Simulation summary

Q: What does r2SCAN+rVV10 give for amorphous Zn65Si15Al13Ga7 oxide (remark: a learned potential made the glass)?
A: The mass per unit volume is 4.499 g/cc, the elastic modulus is 88.0 GPa, the cation coordination number (mean) is 4.17, the average bond length d_avg is 1.899 Å and the formation energy per atom (E_form) is -2.11 eV/atom.

Q: What does r2SCAN+rVV10 give for zinc gallium indium oxide glass (Zn0.68Ga0.2In0.12O1.16) (remark: a learned potential made the glass)?
A: The mass per unit volume is 5.615 g/cc, the elastic modulus is 92.3 GPa, the cation coordination number (mean) is 4.39, the average bond length d_avg is 1.989 Å and the formation energy per atom (E_form) is -1.67 eV/atom.

Task: estimate the r2SCAN+rVV10 result for Si0.68P0.21Ba0.06Na0.05Ox glass (remark: a learned potential made the glass).
Answer: mass per unit volume 2.464 g/cc, elastic modulus 47.0 GPa, cation coordination number (mean) 4.17, average bond length d_avg 1.743 Å and formation energy per atom (E_form) -2.82 eV/atom

Task: estimate the a learned potential result for Si-La-Al-O-N glass (cation ratio Si:La:Al = 61:23:16, N/(N+O) = 0.3).
Answer: density (d) 3.730 g/cc, number of atoms per unit volume 74.39 atoms/nm³ and mean coordination number (CN) of cations 4.756

Task: estimate the r2SCAN+rVV10 result for Si-Al-O-N glass (cation ratio Si:Al = 83:17, N/(N+O) = 0.61) (remark: a learned potential made the glass).
Answer: mass per unit volume 2.844 g/cc, elastic modulus 179 GPa, cation coordination number (mean) 4.00, average bond length d_avg 1.729 Å and formation energy per atom (E_form) -1.75 eV/atom

Q: What does r2SCAN+rVV10 give for Al-Zr-La-O-N glass (cation ratio Al:Zr:La = 37:35:28, N/(N+O) = 0.49) (remark: a learned potential made the glass)?
A: The mass per unit volume is 5.122 g/cc, the elastic modulus is 123 GPa, the cation coordination number (mean) is 5.29, the average bond length d_avg is 2.201 Å and the formation energy per atom (E_form) is -2.51 eV/atom.

Task: estimate the r2SCAN+rVV10 result for AlNbOx glass (Al:Nb = 79:21) (remark: a learned potential made the glass).
Answer: mass per unit volume 3.751 g/cc, elastic modulus 143 GPa, cation coordination number (mean) 4.96, average bond length d_avg 1.862 Å and formation energy per atom (E_form) -3.13 eV/atom

Task: estimate the r2SCAN+rVV10 result for amorphous Nb75Ti25 oxide (remark: a learned potential made the glass).
Answer: mass per unit volume 4.186 g/cc, elastic modulus 77.4 GPa, cation coordination number (mean) 5.56, average bond length d_avg 1.946 Å and formation energy per atom (E_form) -2.94 eV/atom

Q: What does r2SCAN+rVV10 give for yttrium lanthanum oxide glass (La/(Y+La) = 0.14) (remark: a learned potential made the glass)?
A: The mass per unit volume is 5.271 g/cc, the elastic modulus is 109 GPa, the cation coordination number (mean) is 6.00, the average bond length d_avg is 2.302 Å and the formation energy per atom (E_form) is -3.78 eV/atom.

Task: estimate the r2SCAN+rVV10 result for Si-Y-Ca-O-N glass (cation ratio Si:Y:Ca = 77:18:5, N/(N+O) = 0.43) (remark: a learned potential made the glass).
Answer: mass per unit volume 3.194 g/cc, elastic modulus 119 GPa, cation coordination number (mean) 4.47, average bond length d_avg 1.899 Å and formation energy per atom (E_form) -2.27 eV/atom

Task: estimate the r2SCAN+rVV10 result for Hf0.62La0.3Ta0.08Ox glass (remark: a learned potential made the glass).
Answer: mass per unit volume 8.230 g/cc, elastic modulus 114 GPa, cation coordination number (mean) 6.50, average bond length d_avg 2.224 Å and formation energy per atom (E_form) -3.70 eV/atom

Task: estimate the r2SCAN+rVV10 result for amorphous In66Si18Ga16 oxide (remark: a learned potential made the glass).
Answer: mass per unit volume 5.796 g/cc, elastic modulus 96.5 GPa, cation coordination number (mean) 5.16, average bond length d_avg 2.045 Å and formation energy per atom (E_form) -2.05 eV/atom

Q: What does r2SCAN+rVV10 give for Ge–Se–S glass (5 at.% Ge, 35 at.% Se and 60 at.% S) (remark: a learned potential made the glass)?
A: The mass per unit volume is 2.926 g/cc, the elastic modulus is 10.6 GPa, the average coordination number Z is 2.10, the average bond length d_avg is 2.194 Å and the formation energy per atom (E_form) is 0.0488 eV/atom.

Q: What does r2SCAN+rVV10 give for Al0.65Zr0.28Sc0.07Ox glass (remark: a learned potential made the glass)?
A: The mass per unit volume is 4.000 g/cc, the elastic modulus is 142 GPa, the cation coordination number (mean) is 5.21, the average bond length d_avg is 1.945 Å and the formation energy per atom (E_form) is -3.39 eV/atom.

Task: estimate the r2SCAN+rVV10 result for Si0.51Na0.28B0.21Ox glass (remark: a learned potential made the glass).
Answer: mass per unit volume 2.263 g/cc, elastic modulus 47.6 GPa, cation coordination number (mean) 4.22, average bond length d_avg 1.871 Å and formation energy per atom (E_form) -2.74 eV/atom

Q: What does DFT (r2SCAN) give for non-crystalline Ta–Ti–Si (40 at.% Ta, 36 at.% Ti and 24 at.% Si) (remark: a learned potential made the glass)?
A: The mass per unit volume is 9.566 g/cc, the average coordination number Z is 12.2, the average bond length d_avg is 2.885 Å and the formation energy per atom (E_form) is -0.254 eV/atom.

Q: What does r2SCAN+rVV10 give for Si-Ca-O-N glass (cation ratio Si:Ca = 86:14, N/(N+O) = 0.59) (remark: a learned potential made the glass)?
A: The mass per unit volume is 2.813 g/cc, the elastic modulus is 152 GPa, the cation coordination number (mean) is 4.28, the average bond length d_avg is 1.856 Å and the formation energy per atom (E_form) is -1.85 eV/atom.

Task: estimate the r2SCAN+rVV10 result for AlBOx glass (Al:B = 68:32) (remark: a learned potential made the glass).
Answer: mass per unit volume 2.804 g/cc, elastic modulus 118 GPa, cation coordination number (mean) 4.12, average bond length d_avg 1.708 Å and formation energy per atom (E_form) -2.99 eV/atom

Task: estimate the DFT (r2SCAN) result for amorphous Ni82P18 (remark: a learned potential made the glass).
Answer: mass per unit volume 8.281 g/cc, average coordination number Z 11.8, average bond length d_avg 2.456 Å and formation energy per atom (E_form) -0.206 eV/atom

Task: estimate the DFT (r2SCAN) result for non-crystalline Co–Sc–B (67 at.% Co, 11 at.% Sc and 22 at.% B) (remark: a learned potential made the glass).
Answer: mass per unit volume 7.273 g/cc, average coordination number Z 12.0, average bond length d_avg 2.465 Å and formation energy per atom (E_form) -0.0814 eV/atom

Q: What does r2SCAN+rVV10 give for tin zinc indium oxide glass (Sn0.49Zn0.44In0.07O1.525) (remark: a learned potential made the glass)?
A: The mass per unit volume is 6.383 g/cc, the elastic modulus is 122 GPa, the cation coordination number (mean) is 5.27, the average bond length d_avg is 2.057 Å and the formation energy per atom (E_form) is -1.71 eV/atom.

Task: estimate the r2SCAN+rVV10 result for amorphous Si75Ti25 oxide (remark: a learned potential made the glass).
Answer: mass per unit volume 2.436 g/cc, elastic modulus 63.3 GPa, cation coordination number (mean) 4.12, average bond length d_avg 1.676 Å and formation energy per atom (E_form) -3.03 eV/atom

Task: estimate the r2SCAN+rVV10 result for amorphous Si24Te76 (remark: a learned potential made the glass).
Answer: mass per unit volume 4.775 g/cc, elastic modulus 16.2 GPa, average coordination number Z 2.53, average bond length d_avg 2.605 Å and formation energy per atom (E_form) 0.0467 eV/atom

Task: estimate the DFT (r2SCAN) result for non-crystalline Fe–Zr–B (59 at.% Fe, 18 at.% Zr and 23 at.% B) (remark: a learned potential made the glass).
Answer: mass per unit volume 7.046 g/cc, average coordination number Z 11.8, average bond length d_avg 2.576 Å and formation energy per atom (E_form) -0.0703 eV/atom

Q: What does r2SCAN+rVV10 give for amorphous Zr50Ti21Ta19Si10 oxide (remark: a learned potential made the glass)?
A: The mass per unit volume is 5.342 g/cc, the elastic modulus is 109 GPa, the cation coordination number (mean) is 5.90, the average bond length d_avg is 2.027 Å and the formation energy per atom (E_form) is -3.38 eV/atom.

Task: estimate the r2SCAN+rVV10 result for indium zinc oxide glass (In0.77Zn0.23O1.385) (remark: a learned potential made the glass).
Answer: mass per unit volume 6.667 g/cc, elastic modulus 108 GPa, cation coordination number (mean) 5.26, average bond length d_avg 2.131 Å and formation energy per atom (E_form) -1.73 eV/atom

Task: estimate the r2SCAN+rVV10 result for tin hafnium oxide glass (Hf/(Sn+Hf) = 0.23) (remark: a learned potential made the glass).
Answer: mass per unit volume 7.275 g/cc, elastic modulus 132 GPa, cation coordination number (mean) 6.03, average bond length d_avg 2.080 Å and formation energy per atom (E_form) -2.19 eV/atom

Q: What does r2SCAN+rVV10 give for amorphous Si31Te60Se9 (remark: a learned potential made the glass)?
A: The mass per unit volume is 4.321 g/cc, the elastic modulus is 15.8 GPa, the average coordination number Z is 2.64, the average bond length d_avg is 2.521 Å and the formation energy per atom (E_form) is -0.0361 eV/atom.

Q: What does r2SCAN+rVV10 give for AlZrOx glass (Al:Zr = 80:20) (remark: a learned potential made the glass)?
A: The mass per unit volume is 3.781 g/cc, the elastic modulus is 149 GPa, the cation coordination number (mean) is 5.02, the average bond length d_avg is 1.892 Å and the formation energy per atom (E_form) is -3.32 eV/atom.

Q: What does DFT (r2SCAN) give for non-crystalline Fe–Co–B (62 at.% Fe, 24 at.% Co and 14 at.% B) (remark: a learned potential made the glass)?
A: The mass per unit volume is 7.727 g/cc, the average coordination number Z is 12.4, the average bond length d_avg is 2.494 Å and the formation energy per atom (E_form) is 0.0350 eV/atom.

Task: estimate the r2SCAN+rVV10 result for Zr0.39Ti0.32La0.29Ox glass (remark: a learned potential made the glass).
Answer: mass per unit volume 5.317 g/cc, elastic modulus 113 GPa, cation coordination number (mean) 6.43, average bond length d_avg 2.199 Å and formation energy per atom (E_form) -3.62 eV/atom

Task: estimate the r2SCAN+rVV10 result for Sb–S glass (35 at.% Sb and 65 at.% S) (remark: a learned potential made the glass).
Answer: mass per unit volume 3.889 g/cc, elastic modulus 19.7 GPa, average bond length d_avg 2.466 Å and formation energy per atom (E_form) -0.155 eV/atom